Calculated properties

## Y/V co-substituted Pca2₁ HfO$_{2}$ (Y on 3.12% of cation sites, V on 3.12% of cation sites), cell relaxed to zero stress, single Hf$_{30}$YVO$_{64}$ SQS, all units switched together via the tetragonal structure
r2SCAN+rVV10 results
remark: the tetragonal structure is distorted
volume per cation at the transition state: 33.47 Å3
theoretical energy band gap (at the transition state): 2.5 eV

## Ag_3 cluster on clean Si-Co-Si-trilayer-terminated CoSi$_{2}$(111), lowest-energy structure found, unreacted with the surface
r2SCAN+rVV10 results
remark: this method missed its lab check
E$_{b}$/n relative to isolated adatoms (positive = attractive): -0.34 eV
adatom detachment energy (one atom, final state an isolated adatom): -0.42 eV
energy per atom above the bulk-metal reference: 0.07 eV
average energy per atom needed to remove all atoms of the cluster from the surface to vacuum as free atoms: 3.10 eV